Compound & Symmetry & Method & Remark & Result \\
\hline
ZrTiN2 & Pmma & r2SCAN & - & electron-phonon coupling constant λ 0.551; electrons' mean free path at 300 K 5.040 nm \\
V₆PtMg & Pm3̄, no. 200 & MS-PBEl & doubtful: the average over energy may be far from the value at the Fermi level itself, and can even change the other way & density of states within about 0.2 eV of the Fermi level 1.129 states/eV per atom \\
Mg₂Zn₅S₇ & R3m, no. 160 & r2SCAN & - & electron effective mass 0.22 electron masses \\
Ag2InGaSSe3 & P1 & PBEsol & doubtful: the gap is so narrow that the bands may be inverted & hole mass (harmonic mean over directions) 0.092 m_e \\